formula; symmetry; theory; calculated widest gap near the Fermi level [eV]; calculated gap between filled and empty levels [eV]
CsCrTe₂; R3m; revTPSS; 0.551; 0.551